Computed values

Task: estimate the transition-state theory on r2SCAN+rVV10 (no better than guessing on published processes) result for the initial uptake of (2,4-dimethylpentadienyl)(ethylcyclopentadienyl)ruthenium after the inhibitor aniline (100 Pa; a full layer wherever it stays) on pristine Ru(0001) compared to a-SiO2 with a surface OH density of 4.1 per nm² (precursor supplied at 10 Pa) (remark: this method missed its lab check on sticking probabilities; first steps on ideal surfaces, not a film's selectivity; one patch of a glass that a learned potential made; the slab has a lower form; this approach missed its lab check on selectivity; uptake on Ru(0001) may be too high; uptake on SiO2 is rough).
Answer: log10 of the uptake rate on Ru(0001) over that on SiO2 (250 °C) 7.1 and log10 of the uptake rate on Ru(0001) over that on SiO2 (350 °C) 5.8